With ωB97M-V/SMD//B3LYP-D4, we obtain for aqueous-phase scission of the silicon–oxygen bond in Si(OH)$_{2}$F-OSiH$_{3}$ (a molecular model for SiO$_{2}$) by H$_{3}$PO$_{4}$ (with 2 extra explicit water molecules and 1 M etchant, via an associative route) (remark: this method missed its lab check) an electronic energy of the exit-channel complex relative to the separated-reactant asymptote of -30.8 kJ mol⁻¹. With ωB97M-V/SMD//B3LYP-D4, we obtain for the aqueous cleavage of the Si-H bond of Si(OSiH3)(SiH3)2-H (a cluster model of silicon's native oxide) by HF with H3O⁺ (with 3 extra water molecules treated explicitly, 1 mol L⁻¹ preassembled etchant, via an associative pathway) (remark: this method missed its lab check) an electronic energy of the exit-channel complex relative to the separated-reactant asymptote of -101.9 kJ mol⁻¹. With ωB97M-V/SMD//B3LYP-D4, we obtain for the aqueous oxidation of the Si-Ge bond of Si(OH)-Ge at a corner of a ten-atom cage cut from silicon and capped with H, as on a (111) face, with Si elsewhere (a cluster model of SiGe) by H2O2 (3 further explicit waters, etchant at 1 mol/L, multistep oxidation) (remark: this method missed its lab check) an electronic energy of the exit-channel complex relative to the separated-reactant asymptote of -475.6 kJ mol⁻¹. Calculations on the breaking of the Sn-O bond in a cluster model of SnO$_{2}$, Sn(OH)$_{2}$F-OSn(OH)$_{3}$, on reaction with HF$_{2}$⁻ in the aqueous phase (pathway with the entering group first bound to the metal, at 1 M etchant with 3 more explicit waters) with ωB97M-V/SMD//B3LYP-D4 (remark: this method missed its lab check; includes the metal's uptake of water; the metal may hold too few waters; forms with a further bridge, which can be much lower, were left out) yield an electronic energy of the exit-channel complex relative to the separated-reactant asymptote of -233.9 kJ mol⁻¹.